Simulation summary

At the vdW-DF-cx level, a substitutional chlorine impurity at the oxygen site (next to 1 Ge and 1 Si) in GeSiN2O (Pc, monoclinic) (1 in 8) (remark: doubtful: it includes the strain energy of another functional's geometry) shows a substitutional energy of 3.81 eV.
According to rMS-RPBEl, Cd substituting for Mg (next to 12 Mg) in Mg7Au (Fm-3m) (1 in 56) (remark: doubtful) has an average DOS within approximately ±0.4 eV of the Fermi level of 0.479 states/eV per atom.